First-principles data

- +3%-strained Ir/Pd/Pt(111) surface (one Ir layer) with adsorbed oxygen: the mean of r2SCAN and BEEF-vdW differential Ead of O (θ from 1/2 to 1 ML) -1.21 eV, energy of interchanging the first and second layers of the O-covered surface 0.099 eV atom⁻¹
- oxygen on a monolayer of Ir on Ru on Os(0001): r2SCAN (our DFT code, free layers: 3, k points: 12, layers: 7) differential Ead of O (θ from 1/2 to 1 ML) -0.31 eV
- O/Os(0001) (ε = +5%): RPA (VASP, free layers: 2, layers: 4) differential Ead of O (θ from 1/2 to 1 ML) -1.88 eV